crystal; symmetry; experiment; theory; ion-clamped dielectric constant from the r2SCAN meta-GGA
YVO4; I41/amd; -; r2SCAN, on the structure from r2SCANh; 3.95
LiBiO3; Pccn; -; r2SCAN, on the structure from r2SCANh; 5.40
CaGe3Se4; R3m; -; r2SCAN, on the structure from HSEsol; 16.82
ordered Ga0.25Al0.75Sb; P-43m; -; r2SCAN, on the structure from HSEsol; 11.07
ferroelectric LiTaO3; R3c; electronic permittivity 4.53 (single crystal, along c, 300 K, infrared reflectivity fit); r2SCAN, on the structure from HSE06; 4.62
MgBeSn2As4; I-4; -; r2SCAN, on the structure from B3LYP; 11.49
T2-MgAl2C2; -; -; r2SCAN, on the structure from HSE06; 7.26
KSmGeSe4; P2_1; -; r2SCAN, on the structure from r2SCAN; 5.25